{"compound": "Bi2Te3", "system": "sheet, +0.5% biaxial strain in its plane", "method": "PBE0@PBE", "electron affinity [eV]": 4.0}
{"compound": "InAlO3", "system": "freestanding sheet", "method": "HSEsol", "remark": "doubtful", "electron affinity [eV]": 7.3}
{"compound": "InS", "system": "sheet", "method": "HSE06@PBE", "electron affinity [eV]": 4.2}
{"compound": "GeSb2Se4", "system": "freestanding sheet, biaxially strained in plane by -1.6%", "method": "vdW-DF-cx", "remark": "doubtful", "electron affinity [eV]": 4.4}
{"compound": "LiBr (lithium bromide)", "system": "freestanding sheet", "method": "revTPSS", "electron affinity [eV]": 1.6}
{"compound": "ZrNBr (zirconium nitride bromide)", "system": "freestanding sheet", "method": "HSE06@PBE", "electron affinity [eV]": 3.8}
{"compound": "HfSSe", "system": "freestanding sheet, uniaxially strained by +1.6% along a shortest lattice vector, transverse dimensions unchanged", "method": "PBE", "electron affinity [eV]": 5.0}
{"compound": "GaSe (gallium selenide)", "system": "freestanding sheet, biaxially strained in plane by -1%", "method": "LDA", "electron affinity [eV]": 3.7}
{"compound": "ordered PdTe0.5Se0.5S", "system": "freestanding sheet, biaxially strained in plane by +1%", "method": "PBE", "remark": "doubtful", "electron affinity [eV]": 4.2}
{"compound": "BiSbSTe2", "system": "freestanding sheet", "method": "PBE0@PBE", "remark": "doubtful", "electron affinity [eV]": 3.7}
{"compound": "GaS (gallium(II) sulfide)", "system": "freestanding sheet", "method": "PBE0@PBE", "electron affinity [eV]": 3.2}
{"compound": "ZnGe2O3", "system": "freestanding sheet", "method": "HSE06", "electron affinity [eV]": 2.4}
{"compound": "WMo2S4TeSe", "system": "freestanding sheet, biaxially strained in plane by +1.5%", "method": "PBE", "remark": "doubtful", "electron affinity [eV]": 3.7}
{"compound": "Na2H6SnO6", "system": "sheet", "method": "PBEsol", "electron affinity [eV]": 2.0}
{"compound": "ordered InTe0.5Se0.5", "system": "freestanding sheet, uniaxial strain of -1% in the sheet plane, transverse to the shortest primitive vector", "method": "HSE06", "remark": "doubtful", "electron affinity [eV]": 3.8}
{"compound": "MoS2", "system": "sheet", "method": "PBEsol", "electron affinity [eV]": 4.1}
{"compound": "InBiSb4Se6Te3", "system": "freestanding sheet, biaxially strained in plane by +2.4%", "method": "HSE06@PBE", "remark": "doubtful", "electron affinity [eV]": 4.7}
{"compound": "AlNbAs2Br2", "system": "sheet", "method": "HSE06@PBE", "remark": "doubtful", "electron affinity [eV]": 4.4}
{"compound": "MoTe2 (molybdenum ditelluride)", "system": "freestanding sheet", "method": "rSCAN", "electron affinity [eV]": 4.0}
{"compound": "WSe2 (tungsten diselenide)", "system": "freestanding sheet, cell parameters taken from WS2", "method": "rev-vdW-DF2", "electron affinity [eV]": 3.7}
{"compound": "PtSSe", "system": "sheet", "method": "HSE06@PBE", "remark": "doubtful", "electron affinity [eV]": 4.3}
{"compound": "GeSe (germanium selenide)", "system": "freestanding sheet, biaxially strained in plane by -1.5%", "method": "PBE", "electron affinity [eV]": 3.7}
{"compound": "WMoS4", "system": "sheet, on the lattice of WMoSe4", "method": "PBEsol", "electron affinity [eV]": 4.8}
{"compound": "AsSbSTe2", "system": "sheet", "method": "HSEsol", "electron affinity [eV]": 4.2}